Computed values

Sn5PbTe6 (010) (C2/m, monoclinic) (20.1 Å film) was studied in DFT (LDA), where its ionization energy equals 4.65 eV.

ordered SrS0.8Se0.2 (100) (C2/m, monoclinic) (12.3 Å film) was studied in DFT-PBEsol, where its ionization energy equals 3.45 eV.

Within HSE03, a free-standing 2D crystal of BiSb3Se4Te2 (Cm, monoclinic) (1 layer) (remark: doubtful) is found to have an ionization energy of 5.82 eV.

Within DFT-r2SCAN, ordered Sr0.5Ca0.5AgAs (11-20) (P-3m1, trigonal) (4.5 Å film) is found to have an ionization energy of 3.63 eV.